Computed values

| compound | symmetry | system | functional | remark | result |
|---|---|---|---|---|---|
| TaNb$_{2}$Rh$_{3}$ | P4/mmm | vanadium on the tantalum site, 1 in every 4 substituted | DFT (PBEsol) | - | electronic density of states near the Fermi level (within about 0.4 eV) 0.826 states/eV per atom |
| Zr$_{8}$C$_{3}$N$_{4}$ | C2/m | neutral C$_\text{N}$ defect (site 2 of 3), 30-atom simulation cell | HSE06 hybrid DFT | - | electronic density of states near the Fermi level (within about 0.4 eV) 0.195 states/eV per atom |
| Mg$_{2}$Mo$_{3}$O$_{8}$ | P6$_{3}$mc | - | DFT (PBEsol) | doubtful: a label or description may not fit the structure that was computed | electronic density of states near the Fermi level (within about 0.4 eV) 0.076 states/eV per atom |
| HfNi2Si2 | I4/mmm | Pb substituting for Hf, 1 in 5 | DFT-LDA | - | electronic density of states near the Fermi level (within about 0.4 eV) 0.523 states/eV per atom |
| SrMgAuAg | R3m | - | r2SCAN+SOC | - | electronic density of states near the Fermi level (within about 0.4 eV) 0.416 states/eV per atom |
| MoCoNi$_{2}$Si$_{5}$ | I$\bar{4}$m2 | neutral Mo$_\text{Co}$ defect, 45-atom simulation cell | HSE06 hybrid DFT | - | electronic density of states near the Fermi level (within about 0.4 eV) 0.262 states/eV per atom |
| TaMnGa$_{2}$ | P4/mmm | neutral He$_\text{i}$ defect, 32-atom simulation cell | r2SCAN meta-GGA | - | electronic density of states near the Fermi level (within about 0.4 eV) 0.415 states/eV per atom; DOS spin polarization near E$_{F}$ -11.31 %; highest spin magnetic moment among all atomic sites 3.602 Bohr magnetons |
| TaPt3S4Se4 | P3m1 | Br substituting for S (site 4 of 4), 1 in 12 | HSE12s | - | electronic density of states near the Fermi level (within about 0.4 eV) 0.146 states/eV per atom |